Crystal & Symmetry & System & Theory & Remark & Work function [eV] \\
\hline
MgSrZn & P4/nmm, #129 & (100) facet, 9.0 Å thick & GGA-PBEsol & - & 2.94 \\
Cu₂S₄V & - & P_S defect in a sheet, site fraction 1/16 & vdW-DF-cx & doubtful & 5.79 \\